Calculated properties

Crystal  Space group  Theory  G-modulus [GPa]  Tensile modulus [GPa]
YRhB2O6  No. 148  r²SCAN  70  185